Calculated properties

We ran r2SCAN on the recoil ejection of GeCl from the surface of initially bare Ge(100), with buckled dimers (p(2×2)), then modified (added HCl: 3.1 per nm²) (kick along the outward normal to the group GeCl as a whole, which has 3 Ge-Ge bonds to the surface and whose Ge lies 2.03 Å below the highest atom, 1.28 nm² cell at 0 K) (remark: Bader's method divides the host's own bonds unreliably) and found that its Bader charge on the kicked Ge atom before the kick is 0.45 e and its mean Bader charge ⟨q_Ge⟩ of its bonding partners before the recoil is 0.10 e.